[PBEsol on r2SCAN geometries] orthorhombic RhSi in Pnma, Ta impurity, element-rich limits at μi = μi(pure element) or where a vacancy formation energy reaches zero, other compounds neglected (remark: the same calculation in r2SCAN missed its lab check; may not be converged with the cell's size; this route is in doubt): activation energy for Rh-vacancy-mediated diffusion at equilibrium under Rh-rich conditions, referenced to the most stable site = 6.75 eV, Q (V_Rh mechanism, equilibrium, Si-rich, from the most stable site) = 3.59 eV